compound & space group & system & method & remark & work function [eV] \\
\hline
tetragonal Ge2 Pd2 U1 & I4/mmm, tetragonal & (100)-oriented surface, 4.1 Å thick film & GGA-PBEsol & not the ground state & 4.43 \\